Computed values

Compound; Space group; Case; Functional; Remark; Result
Ru; P63/mmc, No. 194; defect pair of aluminum and off-center fluorine, each replacing one ruthenium atom,, supercell size: 96 sites; PBEsol on rescaled r²SCAN geometries; "the same calculation in r2SCAN missed its lab check on indium's pairs in Cu and Ag; may include binding to the vacancy beside F; the interaction reaches far, so further shells and periodic images may matter"; binding energy (of the most stable configuration found, positive if they attract) 0.755 eV
Mo; Im-3m; Ti-Cl pair (Ti on Mo's site and Cl on Mo's site), 108-site supercell, 4.15 Å apart, on lattice sites 4.46 Å apart, sharing 2 host neighbours; r2SCAN; this method missed its lab check on indium's pairs in Cu and Ag; binding energy (positive if they attract) 0.014 eV